| compound | space group | system | method | remark | result |
|---|---|---|---|---|---|
| ordered Hg0.5Zn0.5S | P3m1 | - | GGA-PBEsol | doubtful: the gap is so narrow that the bands may be inverted | conduction-band effective mass 0.05 m₀ |
| K4SnS4 | P-43m | (001) biaxial strain, ε = -0.75% | PBEsol+D3(BJ) | - | computed smallest valence-to-conduction band gap at the same k-point 2.057 eV |